We ran DFT (LDA) on ordered Ba0.5Sr0.5TiO3 [Amm2, #38] (under uniaxial strain of -0.75% in the [001] direction) and found that its electron effective mass m* is 0.59 m_0. We ran DFT-PBE on cadmium metastannate (CdSnO3) [R32, #155] (+3% (11-20) biaxial strain) and found that its electron effective mass m* is 0.14 m_0. When the potassium scandium zirconium oxide KScZr2O6 [P4/mmm, #123] is calculated with DFT-PBEsol (remark: doubtful), the electron effective mass m* is 0.79 m_0. When ordered Sn0.5Ge0.5O [Aem2, #39] is calculated with rev-vdW-DF2, the electron effective mass m* is 0.43 m_0. When K2Li8NbO10Sb [P1, #1] is calculated with DFT-PBE, the electron effective mass m* is 0.86 m_0. When calcium carbonate (CaCO3) [Pnma, #62] is calculated with DFT (LDA), the electron effective mass m* is 1.29 m_0. When Al2As2GaSb [I-4m2, #119] (under an applied pressure of 6 GPa) is calculated with DFT-PBE, the electron effective mass m* is 0.35 m_0. Experiment gives unstrained SiC (α, wurtzite, P63mc) an electron mass of 0.6 m_e. We ran DFT-PBEsol on 14H-silicon carbide (under uniaxial strain of +1.6% in the [1-100] direction) and found that its electron effective mass m* is 0.44 m_0.